Simulation summary

Calculations on 4H-carborundum (P63mc (form 1) before relaxation) with GFN1-xTB (tight binding) yield an energy per atom referenced to the P3m1 structure of 4.21 meV/atom.

Calculations on CuPt-ordered InGaAs2 (R3m) with DFT-PBEsol yield an energy per atom referenced to the P3m1 structure of -9.83 meV/atom.